DFT results

AgBS2 [I-42d] was studied in DFT-r2SCAN (remark: without LO-TO splitting), where its highest Γ-point phonon frequency equals 647 cm-1.
ψ-Au₃In₂ was studied in DFT-r2SCAN (remark: has imaginary modes; without LO-TO splitting), where its highest Γ-point phonon frequency equals 147 cm-1.